Computed values

## orthorhombic NaPb4Se5 (105) surface in #71
r2SCAN+rVV10 results
surface energy: 0.36 J m-2

## orthorhombic SrCaPb (112) surface in #62
r²SCAN results
surface energy: 0.69 J m-2

## rhombohedral Ba2Mg7 (10-11) surface in #166
r2SCAN+rVV10 results
surface energy: 0.67 J m-2

## orthorhombic Hf24PbSi15 (110) surface in #44
r²SCAN results
surface energy: 2.03 J m-2

## orthorhombic HfTa3Si2 (101) surface in #42
r²SCAN results
surface energy: 2.61 J m-2

## tetragonal Zr4TiSiSb2 (210) surface in #140
r²SCAN results
surface energy: 1.66 J m-2

## orthorhombic TiAlSi (010) surface in #63
r²SCAN results
surface energy: 1.54 J m-2

## cubic cobalt mononitride (111) surface in #216, non-spin-polarized
r²SCAN results
surface energy: 1.32 J m-2

## Zr2TiO6 in P21/c, (11-3) surface
r²SCAN results
surface energy: 1.11 J m-2

## InVCl3 in R-3, (0001) surface
r2SCAN+rVV10 results
surface energy: 0.12 J m-2

## orthorhombic ScRuSi (102) surface
r²SCAN results
surface energy: 1.79 J m-2

## monoclinic Ho3Cu7Si4 (201) surface in #12
r²SCAN results
surface energy: 1.59 J m-2

## cubic CePtBi (110) surface in #216
r²SCAN results
surface energy: 0.96 J m-2

## orthorhombic Sr3P4 (101) surface in #43
r2SCAN+rVV10 results
surface energy: 0.78 J m-2

## Mg2In2S5 in P3m1, (01-11) surface
r2SCAN+rVV10 results
surface energy: 0.54 J m-2

## tetragonal Zr2CdAl (102) surface in #123
r²SCAN results
surface energy: 1.60 J m-2

## Eu3InN in Pm-3m, (211) surface
r²SCAN results
surface energy: 0.82 J m-2

## triclinic Pb7HfSn8Te16 (11-1) surface in #1
r²SCAN results
surface energy: 0.17 J m-2

## trigonal FeCo3Al2 (10-13) surface in #164
r²SCAN results
surface energy: 2.55 J m-2

## SrCa(O2)2 in C2, (10-1) surface
r²SCAN results
surface energy: 0.51 J m-2

## Ta3Ni4 in I4/mmm, (112) surface, no spin
r²SCAN results
surface energy: 2.69 J m-2

## NdPd2Si in Pnma, (011) surface
r²SCAN results
surface energy: 1.24 J m-2

## monoclinic AgCdInS3 (51-2) surface in #8
r2SCAN+rVV10 results
surface energy: 0.57 J m-2

## monoclinic CdGaF5 (010) surface in #15
r²SCAN results
surface energy: 0.55 J m-2